{"formula": "BaF + F⁺ + 2e⁻ channel in the electron ionization of gas-phase BaF2", "xc": "B2GP-PLYP-D3(BJ)//ωB97X-D3(BJ)", "remark": "not checked against measurements", "thermochemical threshold energy at 0 K [eV]": 23.32}
{"formula": "gas-phase dissociative electron attachment e⁻ + nPrOH → nPr + OH⁻", "case": "parent molecule: 1-propanol", "xc": "B2GP-PLYP-D3(BJ)//ωB97X-D3(BJ)", "remark": "not checked against measurements", "thermochemical threshold energy at 0 K [eV]": 2.15}
{"formula": "the gas-phase dissociative ionization e⁻ + AsO2 → AsO⁺ + O + 2 e⁻", "xc": "B2GP-PLYP-D3(BJ)//ωB97X-D3(BJ)", "remark": "not checked against measurements", "thermochemical threshold energy at 0 K [eV]": 11.83}
{"formula": "gas-phase dissociative electron attachment e⁻ + Ti(OiPr)4 → Ti(OiPr)3⁻ + OiPr", "xc": "B2GP-PLYP-D3(BJ)//ωB97X-D3(BJ)", "remark": "not checked against measurements", "thermochemical threshold energy at 0 K [eV]": 4.34}
{"formula": "gas-phase dissociative ionization e⁻ + CoMe(CO)3 → Co(CO)3 + CH3⁺ + 2 e⁻", "xc": "ωB97M-V//ωB97X-D3(BJ)", "remark": "not checked against measurements; the double hybrid and the other functionals disagree; a ground state's spin is unsure", "thermochemical threshold energy at 0 K [eV]": 11.34}
{"formula": "gas-phase dissociative electron attachment e⁻ + ScCl2(OEt) → ScCl2⁻ + OEt", "xc": "B2GP-PLYP-D3(BJ)//ωB97X-D3(BJ)", "remark": "not checked against measurements; a structure keeps a stray imaginary mode", "thermochemical threshold energy at 0 K [eV]": 3.68}
{"formula": "the gas-phase dissociative ionization e⁻ + GeMeBr2 → GeMeBr + Br⁺ + 2 e⁻", "xc": "ωB97M-V//ωB97X-D3(BJ)", "remark": "not checked against measurements", "thermochemical threshold energy at 0 K [eV]": 13.65}
{"formula": "gas-phase dissociative electron attachment e⁻ + TaCl4(NHMe) → TaCl4 + NHMe⁻", "xc": "B2GP-PLYP-D3(BJ)//ωB97X-D3(BJ)", "remark": "not checked against measurements", "thermochemical threshold energy at 0 K [eV]": 3.24}
{"formula": "dissociative electron capture by gaseous AlOI to give AlI + O⁻", "xc": "r2SCAN-D4//ωB97X-D3(BJ)", "remark": "not checked against measurements", "thermochemical threshold energy at 0 K [eV]": 3.17}
{"formula": "gas-phase dissociative ionization e⁻ + SbH2(OMe) → SbH2⁺ + OCH3 + 2 e⁻", "xc": "CCSD(T)//ωB97X-D3(BJ)", "remark": "not checked against measurements", "thermochemical threshold energy at 0 K [eV]": 11.39}
{"formula": "gas-phase dissociative electron attachment e⁻ + AsH(iPr) → As(iPr) + H⁻", "xc": "B2GP-PLYP-D3(BJ)//ωB97X-D3(BJ)", "remark": "not checked against measurements", "thermochemical threshold energy at 0 K [eV]": 2.33}
{"formula": "gas-phase dissociative electron attachment e⁻ + TeMe(SiH3) → TeMe⁻ + SiH3", "xc": "B2GP-PLYP-D3(BJ)//ωB97X-D3(BJ)", "remark": "not checked against measurements", "thermochemical threshold energy at 0 K [eV]": 1.00}
{"formula": "gas-phase dissociative electron attachment e⁻ + LaCl2(NEtMe) → LaCl(NEtMe)⁻ + Cl", "xc": "ωB97M-V//ωB97X-D3(BJ)", "remark": "not checked against measurements", "thermochemical threshold energy at 0 K [eV]": 4.60}
{"formula": "gas-phase ion-pair formation e⁻ + AlMe2(AsH3) → AlMe(AsH3)⁺ + CH3⁻ + e⁻", "xc": "r2SCAN-D4//ωB97X-D3(BJ)", "remark": "not checked against measurements", "thermochemical threshold energy at 0 K [eV]": 8.87}
{"formula": "gas-phase dissociative electron attachment e⁻ + FeCp(CO) → Fe(CO)⁻ + Cp", "xc": "r2SCAN-D4//ωB97X-D3(BJ)", "remark": "not checked against measurements", "thermochemical threshold energy at 0 K [eV]": 3.14}
{"formula": "gas-phase dissociative electron attachment e⁻ + HMe-amd → Me-amd⁻ + H", "case": "parent molecule: N,N'-dimethylacetamidine", "xc": "PBE0-D3(BJ)//ωB97X-D3(BJ)", "remark": "not checked against measurements", "thermochemical threshold energy at 0 K [eV]": 2.32}
{"formula": "the gas-phase dissociative ionization e⁻ + MoO(NMe2) → Mo(NMe2)⁺ + O + 2 e⁻", "xc": "ωB97M-V//ωB97X-D3(BJ)", "remark": "not checked against measurements", "thermochemical threshold energy at 0 K [eV]": 12.69}
{"formula": "gas-phase DEA channel RuH2(PF3)4 + e⁻ → RuH2(PF3)3 + PF3⁻", "xc": "B2GP-PLYP-D3(BJ)//ωB97X-D3(BJ)", "remark": "not checked against measurements", "thermochemical threshold energy at 0 K [eV]": 2.41}
{"formula": "dissociative attachment process e + GeCl(NH2) → Cl + Ge(NH2)⁻ in the gas phase", "xc": "B2GP-PLYP-D3(BJ)//ωB97X-D3(BJ)", "remark": "not checked against measurements", "thermochemical threshold energy at 0 K [eV]": 3.99}
{"formula": "gas-phase electron-impact dissociative ionization e + ScCl2(NCO) → ScCl2⁺ + NCO + 2e", "xc": "r2SCAN-D4//ωB97X-D3(BJ)", "remark": "not checked against measurements", "thermochemical threshold energy at 0 K [eV]": 12.17}
{"formula": "gas-phase DI channel e⁻ + BH2I → 2e⁻ + BH2⁺ + I", "xc": "ωB97M-V//ωB97X-D3(BJ)", "remark": "not checked against measurements", "thermochemical threshold energy at 0 K [eV]": 11.83}
{"formula": "gas-phase DI channel e⁻ + RuCl(CO)4 → 2e⁻ + Ru(CO)4⁺ + Cl", "xc": "ωB97M-V//ωB97X-D3(BJ)", "remark": "not checked against measurements", "thermochemical threshold energy at 0 K [eV]": 10.08}
{"formula": "the gas-phase ion-pair formation e⁻ + FeF2(CO)4 → FeF2(CO)3⁻ + CO⁺ + e⁻", "xc": "B2GP-PLYP-D3(BJ)//ωB97X-D3(BJ)", "remark": "not checked against measurements; a ground state's spin is unsure; spin-contaminated", "thermochemical threshold energy at 0 K [eV]": 11.94}
{"formula": "gas-phase dissociative electron attachment e⁻ + WF5(OiPr) → WF4(OiPr)⁻ + F", "xc": "ωB97M-V//ωB97X-D3(BJ)", "remark": "not checked against measurements", "thermochemical threshold energy at 0 K [eV]": 3.09}
{"formula": "dissociative attachment process e + MoBr(CO)3 → Br + Mo(CO)3⁻ in the gas phase", "xc": "CCSD(T)//ωB97X-D3(BJ)", "remark": "not checked against measurements", "thermochemical threshold energy at 0 K [eV]": 1.66}
{"formula": "dissociative attachment process e + Nb(O)H → O + NbH⁻ in the gas phase", "xc": "CCSD(T)//ωB97X-D3(BJ)", "remark": "not checked against measurements; some of this molecule's thresholds have a large triples correction; a ground state's spin is unsure", "thermochemical threshold energy at 0 K [eV]": 6.92}
{"formula": "dissociative attachment process e + NbOF2 → F + NbOF⁻ in the gas phase", "xc": "CCSD(T)//ωB97X-D3(BJ)", "remark": "not checked against measurements; some of this molecule's thresholds have a large triples correction; a ground state's spin is unsure", "thermochemical threshold energy at 0 K [eV]": 4.97}
{"formula": "OH⁻ formation via Re atom loss upon electron attachment to gas-phase Re(OH)", "xc": "CCSD(T)//ωB97X-D3(BJ)", "remark": "not checked against measurements; includes a large, rough spin-orbit shift", "thermochemical threshold energy at 0 K [eV]": 1.64}
{"formula": "dissociative attachment process e + WHF2 → H + WF2⁻ in the gas phase", "xc": "PBE0-D3(BJ)//ωB97X-D3(BJ)", "remark": "not checked against measurements; a ground state's spin is unsure", "thermochemical threshold energy at 0 K [eV]": 1.66}
{"formula": "the gas-phase dissociative electron attachment e⁻ + aniline → Ph⁻ + NH2", "xc": "CCSD(T)//ωB97X-D3(BJ)", "remark": "not checked against measurements", "thermochemical threshold energy at 0 K [eV]": 3.28}
{"formula": "gas-phase ion-pair formation e⁻ + SiMe2(NC4H8) → SiMe(NC4H8)⁺ + CH3⁻ + e⁻", "case": "ligand: pyrrolidino", "xc": "PBE0-D3(BJ)//ωB97X-D3(BJ)", "remark": "not checked against measurements", "thermochemical threshold energy at 0 K [eV]": 9.51}
{"formula": "gas-phase DI channel e⁻ + ZrOI → 2e⁻ + ZrI⁺ + O", "xc": "B2GP-PLYP-D3(BJ)//ωB97X-D3(BJ)", "remark": "not checked against measurements", "thermochemical threshold energy at 0 K [eV]": 14.37}